nitrogen on the oxygen site with added hydrogen near the interface of a-HfO₂ on a-InGaZn₄O₇, 2.7 angstroms inside the InGaZn₄O₇ (amorphous) from interface 1 / HISS (remark: one site in one model; a metastable level in HSE06; the passivant doesn't stay bonded at the defect; the same calculation in HSE06 missed its lab check) / transition level above valence band of amorphous InGaZn4O7 (+1/0): 1.45 eV
missing O atom with H added, near the boundary of amorphous Al₂O₃ on amorphous InGaZn₄O₇, 6.4 angstroms inside the InGaZn₄O₇ (amorphous) from interface 1 / HSE06 hybrid DFT (remark: one site in one model; a metastable level; the glass itself may hold the carrier; the passivant doesn't stay bonded at the defect; includes a wider rearrangement of the stack; this method missed its lab check) / transition level above valence band of amorphous InGaZn4O7 (+3/+2): 2.39 eV / transition level above valence band of amorphous InGaZn4O7 (+2/+1): 1.64 eV